Computed values

amorphous 76.5ZnO–23.5In2O3 (mol%) | r²SCAN+rVV10 (remark: a learned potential made the glass) | ρ 6.134 g cm⁻³ | Young's modulus E 97.2 GPa | mean cationic coordination number ⟨CN⟩ 4.62 | average bond distance 2.059 angstrom | ΔE_f -1.63 eV/atom
a-Si34Se37Te29 | r²SCAN with HSE06's shift (remark: a learned potential made the glass; this method failed a lab check: Tauc gap, between like materials) | calculated Tauc bandgap E_g 1.65 eV
a-Ge24Ag19Se37S20 | r²SCAN with HSE06's shift (remark: a learned potential made the glass) | n (λ = 1550 nm) 2.750
amorphous 69.7SiO2–12.4B2O3–18ZrO2 (mol%) | r²SCAN with HSE06's shift (remark: a learned potential made the glass) | calculated Tauc bandgap E_g 5.98 eV | n (λ = 633 nm) 1.581